Relaxed structures from a DFT study of an ordered monolayer of the phosphonic acid C18H39O3P (R-PO(OH)2 → RPO3H* + ½ H2, R = octadecyl) on bare CoSi2(111), ending in a Si-Co-Si trilayer

They can include metastable forms, forms that only their symmetry keeps from distorting, and reference structures, such as a clean host or a free molecule. Many lattices were held, and may come from another functional. Learned potentials proposed many of the starting structures, and made any amorphous part.

A slab (36 C, 15 Co, 76 H, 6 O, 2 P and 30 Si atoms), relaxed in rev-vdW-DF2 with the first 15 atoms held:
165
Lattice="-9.3821 3.2501 0 0 -6.5001 0 0 0 54" pbc="T T F"
Si -5.629 -3.25 1
Si -1.876 -3.25 1
Si -7.506 0 1
Si -3.753 0 1
Si 0 0 1
Co -3.753 -4.333 1.766
Co 0 -4.333 1.766
Co -5.629 -1.083 1.766
Co -1.877 -1.083 1.766
Co -7.506 2.167 1.766
Si -1.877 -5.417 2.532
Si -7.506 -2.167 2.532
Si -3.753 -2.167 2.532
Si 0 -2.167 2.532
Si -5.629 1.083 2.532
Si -3.749 -4.335 4.042
Si -9.379 -1.098 4.059
Si -5.63 -1.072 4.055
Si -1.86 -1.078 4.056
Si -7.491 2.154 4.06
Co -1.886 -5.432 4.88
Co -7.509 -2.161 4.876
Co -3.75 -2.134 4.879
Co -9.364 1.078 4.88
Co -5.608 1.076 4.872
Si -5.632 -3.242 5.508
Si -1.873 -3.244 5.485
Si -0.002 -6.495 5.621
Si -7.484 0.014 5.662
Si -3.751 0.001 5.721
Si -1.893 -5.438 7.207
Si -7.475 -2.129 7.228
Si -3.736 -2.103 7.231
Si -9.338 1.117 7.232
Si -5.586 1.063 7.188
Co -5.591 -3.244 7.74
Co -1.861 -3.24 7.711
Co -9.372 -3.209 7.92
Co -7.463 0.029 7.977
Co -3.744 -0.011 8.084
Si -3.733 -4.319 8.584
Si -0.011 -4.278 8.628
Si -7.452 2.22 8.617
Si -1.842 -1.11 8.674
Si -5.628 -1.117 8.757
O -7.221 -3.894 10.448
O -1.73 -1.686 10.381
O -0.369 -3.926 10.477
O -5.672 -1.794 10.473
P -0.884 -2.654 11.225
P -6.628 -2.698 11.267
H -8.476 -1.43 11.272
H -8.379 1.792 11.253
O -7.811 -1.862 11.895
H -5.045 1.234 11.941
O -9.043 1.346 11.875
H -2.65 -3.838 12.241
C -1.889 -3.136 12.631
C -5.793 -3.37 12.72
H -6.637 1.118 12.703
H -4.804 -2.887 12.754
C -5.649 1.602 12.792
H -0.573 -5.622 12.903
H -2.413 -2.205 12.914
H -4.307 -0.728 13.463
H -6.359 -3.002 13.593
C -1.107 -3.714 13.823
C -0.957 -5.234 13.861
H -0.104 -3.257 13.856
H -1.946 -5.708 14.015
C -5.005 1.205 14.124
H -4.007 -4.824 14.205
H -5.872 -0.766 14.292
C -4.866 -0.303 14.321
H -8.769 2.192 14.286
H -1.605 -3.389 14.753
H -8.408 -1.887 14.805
C -0.008 -5.613 14.997
H -3.651 -2.669 14.989
H -5.602 1.625 14.957
C -9.19 2.642 15.204
H -0.791 -1.095 15.359
C -4.16 -0.669 15.629
H -3.139 -0.24 15.62
H -7.64 0.372 15.776
H -0.376 -5.164 15.942
C -4.062 -2.172 15.887
H -5.077 -2.595 16.022
H -7.299 -3.677 16.241
H -2.701 -4.525 16.422
C -8.286 2.344 16.399
H -4.679 -0.182 16.477
C -8.089 0.855 16.666
H -9.078 0.374 16.801
H -2.181 -2.099 16.949
C -3.193 -2.527 17.094
C -3.068 -4.03 17.342
H -6.642 -1.418 17.283
H -8.706 2.824 17.306
H -4.072 -4.46 17.53
H -6.224 1.036 17.748
H -1.626 0.136 17.816
C -7.221 0.574 17.89
H -3.596 -2.036 18
C -7.056 -0.915 18.178
H -1.137 -3.942 18.312
H -8.055 -1.368 18.338
C -2.138 -4.377 18.503
C -1.994 0.621 18.741
H -5.612 -3.202 18.751
H -7.658 1.075 18.777
H -2.994 0.182 18.932
H -0.556 -1.719 19.239
H -5.167 -0.755 19.219
H -2.503 -3.891 19.428
C -6.165 -1.209 19.382
H -0.06 -5.792 19.709
C -6.005 -2.702 19.657
H -7.003 -3.149 19.834
C -1.063 0.279 19.903
C -0.926 -1.221 20.156
H -4.537 1.503 20.193
H -1.928 -1.654 20.348
H -6.577 -0.71 20.281
H -4.097 -2.557 20.667
H -8.883 -0.311 20.701
H -1.426 -5.726 20.824
C -5.093 -3.011 20.842
C -4.934 -4.506 21.103
H -8.379 2.123 21.132
C -0.002 -1.551 21.328
H -5.933 1.546 21.271
H -3.441 -0.303 21.636
C -9.253 0.204 21.608
H -0.874 -3.472 21.808
H -5.49 -2.518 21.751
H -3.032 -4.376 22.128
H -7.838 -2.128 22.194
H -0.369 -1.038 22.238
C -4.03 -4.829 22.291
C -3.875 0.173 22.537
H -7.325 0.316 22.582
H -4.877 -0.279 22.66
C -8.33 -0.104 22.786
H -2.422 -2.117 23.05
C -8.196 -1.593 23.096
H -4.433 -4.347 23.202
H -9.198 -2.013 23.317
H -2.017 0.302 23.641
H -6.769 -3.929 23.688
H -8.698 0.424 23.686
C -3.016 -0.166 23.754
C -2.85 -1.671 23.967
H -6.26 -1.457 24.043
H -3.848 -2.131 24.087
C -7.256 -1.882 24.266
C -7.123 -3.373 24.572
H -3.464 0.289 24.659
H -8.094 2.695 24.864
H -0.97 -1.581 25.069
C -1.975 -2.024 25.168
H -7.619 -1.347 25.164
H -1.852 -3.114 25.273
H -6.414 -3.56 25.394
H -2.413 -1.643 26.104

A slab (36 C, 15 Co, 76 H, 6 O, 2 P and 30 Si atoms), relaxed in rev-vdW-DF2 with the first 15 atoms held:
165
Lattice="-9.3821 3.2501 0 0 -6.5001 0 0 0 54" pbc="T T F"
Si -5.629 -3.25 1
Si -1.876 -3.25 1
Si -7.506 0 1
Si -3.753 0 1
Si 0 0 1
Co -3.753 -4.333 1.766
Co 0 -4.333 1.766
Co -5.629 -1.083 1.766
Co -1.877 -1.083 1.766
Co -7.506 2.167 1.766
Si -1.877 -5.417 2.532
Si -7.506 -2.167 2.532
Si -3.753 -2.167 2.532
Si 0 -2.167 2.532
Si -5.629 1.083 2.532
Si -5.607 -1.127 4.045
Si -7.514 2.12 4.035
Si -3.795 -4.301 4.06
Si -1.867 -1.126 4.057
Si -9.34 -1.037 4.062
Co -1.882 -5.382 4.789
Co -7.449 -2.197 4.849
Co -5.696 1.042 4.864
Co -3.727 -2.154 5.013
Co -9.369 1.09 5.035
Si -0.006 -6.431 5.39
Si -3.76 0.063 5.419
Si -5.623 -3.322 5.667
Si -1.861 -3.315 5.691
Si -7.504 -0.109 5.733
Si -1.843 -5.683 7.12
Si -7.468 -2.442 7.195
Si -5.675 0.772 7.195
Si -3.747 -2.57 7.318
Si -9.362 0.644 7.346
Co -9.348 2.851 7.542
Co -3.74 -0.361 7.595
Co -5.648 -3.587 7.965
Co -1.857 -3.612 8.013
Co -7.501 -0.382 8.106
Si -1.847 -1.324 8.534
Si -3.767 -4.757 8.571
Si -7.513 1.84 8.642
Si -9.376 -1.617 8.725
Si -5.548 -1.402 8.687
O -1.788 -0.93 10.214
O -0.284 -5.316 10.393
O -5.098 -1.472 10.394
H -7.37 -0.1 10.555
P -1.208 0.177 11.175
O -4.723 0.861 11.43
P -5.467 -0.486 11.539
O -7.021 -0.217 11.504
H -3.627 0.867 11.611
H -8.694 2.118 11.697
O -2.325 -5.622 11.923
C -0.132 -0.707 12.307
H -1.391 -2.481 12.386
H -4.627 -3.264 12.489
H -9.062 -3.213 12.987
H -6.272 -3.066 13.104
C -0.855 -1.816 13.09
C -5.079 -1.237 13.113
H -8.491 0.194 13.217
C -5.223 -2.753 13.263
H -4.03 -0.943 13.305
H -1.619 -1.363 13.751
H -5.689 -0.697 13.86
C -9.246 0.607 13.908
H -1.122 -4.406 14.021
H -4.016 1.387 14.143
H -8.139 -1.825 14.529
H -8.697 1.271 14.604
C -0.488 -3.796 14.694
C -4.743 -3.154 14.661
H -3.734 -2.727 14.822
H -5.677 1.395 14.774
C -4.671 -4.657 14.907
C -8.792 -1.424 15.332
H -5.394 -2.683 15.424
H -1.162 -3.402 15.482
H -0.613 0.035 15.559
H -3.277 -0.404 15.78
H -7.578 -3.841 15.919
H -8.133 -0.794 15.962
C -9.32 -2.585 16.172
C -4.134 -4.99 16.3
H -3.158 -4.486 16.438
H -4.929 -0.503 16.407
C -3.959 0.015 16.548
C -8.196 -3.445 16.749
H -0.563 -5.439 16.997
H -9.379 1.261 17.029
H -4.807 -4.564 17.069
H -7.518 -2.805 17.347
H -6.952 0.634 17.291
H -2.497 -2.195 17.392
C -8.681 1.892 17.614
C -3.41 -0.312 17.935
H -4.149 -2.346 18.001
H -2.452 0.221 18.085
C -7.538 1.028 18.145
C -3.195 -1.806 18.161
H -8.708 -0.768 18.451
H -9.271 2.287 18.463
H -6.278 -1.397 18.666
H -4.1 0.082 18.706
H -6.836 1.663 18.721
H -1.717 -4.009 18.992
C -7.999 -0.136 19.021
C -2.651 -2.141 19.548
C -6.845 -0.999 19.53
H -3.366 -4.182 19.601
H -1.703 -1.594 19.714
C -2.418 -3.633 19.763
H -8.011 -2.793 19.867
H -8.572 0.259 19.883
H -5.578 -3.424 20.042
H -6.132 -0.363 20.09
H -3.354 -1.763 20.317
C -7.291 -2.158 20.421
H -0.937 -5.834 20.59
C -6.13 -3.02 20.915
C -1.871 -3.966 21.149
H -2.578 0.491 21.218
H -0.925 -3.415 21.313
H -7.848 -1.758 21.291
H -7.286 1.685 21.284
C -1.631 -5.458 21.367
H -4.852 1.066 21.415
H -5.406 -2.382 21.457
C -6.559 -4.174 21.821
H -2.573 -3.591 21.92
H -0.175 -1.176 22.216
C -5.385 1.473 22.298
C -1.067 -5.779 22.749
H -7.102 -3.769 22.697
H -4.106 -0.941 22.728
H -6.543 -0.31 22.717
H -4.652 -4.381 22.82
H -0.109 -5.241 22.89
H -1.81 -1.307 22.871
C -0.851 -0.77 22.994
C -5.785 0.322 23.221
H -1.75 -5.376 23.523
C -4.597 -0.546 23.638
H -8.859 0.237 23.85
H -5.731 -2.357 24.087
H -3.841 0.09 24.134
H -6.28 0.729 24.124
C -0.273 -1.071 24.375
H -8.68 2.693 24.484
H -1.074 -3.068 24.603
C -4.978 -1.703 24.56
C -0.091 -2.561 24.653
H -4.103 -2.326 24.809
H -0.931 -0.633 25.151
H -8.045 -1.572 25.503
H -5.407 -1.334 25.505
C -8.821 0.402 26.006
H -7.834 0.901 26.043
H -0.251 -4.85 26.299
C -8.656 -1.09 26.285
H -0.043 -2.382 26.807
H -8.168 -1.275 27.254

A slab (36 C, 15 Co, 76 H, 6 O, 2 P and 30 Si atoms), relaxed in rev-vdW-DF2 with the first 15 atoms held:
165
Lattice="-9.3821 3.2501 0 0 -6.5001 0 0 0 54" pbc="T T F"
Si -5.629 -3.25 1
Si -1.876 -3.25 1
Si -7.506 0 1
Si -3.753 0 1
Si 0 0 1
Co -3.753 -4.333 1.766
Co 0 -4.333 1.766
Co -5.629 -1.083 1.766
Co -1.877 -1.083 1.766
Co -7.506 2.167 1.766
Si -1.877 -5.417 2.532
Si -7.506 -2.167 2.532
Si -3.753 -2.167 2.532
Si 0 -2.167 2.532
Si -5.629 1.083 2.532
Si -9.358 -1.117 4.043
Si -1.883 -1.107 4.039
Si -7.493 2.186 4.044
Si -3.785 -4.344 4.053
Si -5.62 -1.064 4.07
Co -1.894 -5.473 4.842
Co -7.483 -2.151 4.875
Co -9.364 1.085 4.851
Co -5.649 1.108 4.913
Co -3.751 -2.166 4.986
Si -1.839 -3.309 5.434
Si -9.376 -3.235 5.667
Si -7.517 0.007 5.741
Si -3.789 0.027 5.74
Si -5.66 -3.226 5.755
Si -1.904 -5.393 7.156
Si -7.538 -2.125 7.179
Si -0.034 -2.128 7.165
Si -5.712 1.12 7.227
Si -3.927 -2.053 7.333
Co -1.985 -3.145 7.633
Co -0.03 -6.438 7.987
Co -5.729 -3.198 8.091
Co -7.591 -0.006 8.085
Co -3.804 0.076 8.087
Si -3.726 -4.282 8.571
Si -0.192 -4.265 8.684
Si -1.899 -1.042 8.724
Si -7.671 2.114 8.706
Si -5.675 -0.936 8.89
O -6.438 -3.825 10.067
O -0.895 -4.044 10.394
O -1.739 -1.588 10.435
H -8.609 -2.523 10.642
H -8.222 0.742 10.6
O -5.704 -1.452 10.675
P -6.496 -2.698 11.139
P -0.919 -2.692 11.147
O -8.016 -2.386 11.445
O -8.796 0.986 11.411
H -5.253 1.233 11.974
H -2.606 -3.412 12.611
C -5.78 -3.282 12.682
H -4.758 -2.87 12.706
C -1.687 -2.817 12.765
H -6.775 1.288 12.871
C -5.747 1.69 12.85
H -0.35 -5.294 12.966
H -2.004 -1.782 12.99
H -4.41 -0.65 13.437
H -6.339 -2.799 13.504
H -9.192 0.305 13.82
C -0.703 -4.903 13.934
C -0.82 -3.383 13.891
H -1.702 -5.35 14.113
H -3.982 -4.753 14.097
C -4.997 1.307 14.129
C -4.869 -0.201 14.339
H -8.57 2.482 14.306
H -5.881 -0.647 14.423
H -8.131 -1.614 14.84
H -1.234 -3.03 14.852
H -3.556 -2.566 14.933
C -9.124 -2.063 15.046
H -5.494 1.761 15.008
C -8.965 2.936 15.236
H -0.578 -0.772 15.401
H -3.024 -0.139 15.462
C -4.042 -0.56 15.576
C -3.932 -2.06 15.842
H -7.499 0.609 15.778
H -0.076 -4.863 16.002
H -4.941 -2.481 16.022
H -7.053 -3.449 16.242
H -2.533 -4.401 16.338
C -8.053 2.603 16.415
H -4.472 -0.061 16.466
C -7.899 1.111 16.681
H -2.017 -1.971 16.844
H -8.899 0.665 16.853
C -3.021 -2.406 17.021
H -6.491 -1.2 17.244
C -2.882 -3.907 17.266
H -8.443 -3.404 17.326
H -3.88 -4.34 17.476
H -1.437 0.253 17.722
H -5.995 1.241 17.696
H -3.398 -1.915 17.938
C -6.999 0.804 17.874
H -0.931 -3.823 18.198
C -6.861 -0.688 18.153
H -7.864 -1.117 18.349
C -1.929 -4.254 18.41
C -1.789 -5.756 18.65
H -5.444 -3.007 18.675
H -7.39 1.315 18.775
H -2.789 0.312 18.857
H -0.352 -1.603 19.144
H -4.935 -0.57 19.127
H -2.275 -3.764 19.34
C -5.936 -1.004 19.324
C -5.797 -2.499 19.594
H -9.224 -2.427 19.592
C -0.845 -6.099 19.801
H -6.797 -2.926 19.805
H -4.349 -4.82 20.091
C -0.714 -1.098 20.061
H -6.305 -0.496 20.237
H -1.718 -1.524 20.26
H -3.856 -2.389 20.54
H -8.661 -0.185 20.604
H -1.193 -5.597 20.723
C -4.854 -2.823 20.749
C -4.712 -4.32 21.009
H -8.165 2.249 21.031
H -5.713 1.75 21.206
C -9.169 1.825 21.23
H -3.239 -0.14 21.517
C -9.033 0.33 21.511
H -0.653 -3.35 21.71
H -5.21 -2.32 21.668
H -2.781 -4.218 21.982
H -7.586 -1.986 22.086
H -0.151 -0.912 22.14
C -3.782 -4.653 22.174
C -3.645 0.349 22.423
H -7.111 0.461 22.493
H -4.652 -0.087 22.571
C -8.111 0.025 22.691
H -2.201 -1.955 22.917
C -7.959 -1.464 22.989
H -4.152 -4.16 23.093
H -8.955 -1.9 23.2
H -1.765 0.459 23.491
H -6.483 -3.775 23.558
C -2.767 0.003 23.624
H -8.49 0.541 23.593
C -2.614 -1.503 23.837
H -3.617 -1.952 23.967
H -6.035 -1.298 23.958
C -7.023 -1.75 24.165
C -6.859 -3.242 24.448
H -3.192 0.466 24.537
H -7.823 -3.701 24.721
H -0.726 -1.426 24.927
C -1.733 -1.864 25.031
H -1.615 -2.955 25.133
H -7.407 -1.238 25.067
H -6.155 -3.427 25.274
H -2.163 -1.484 25.972
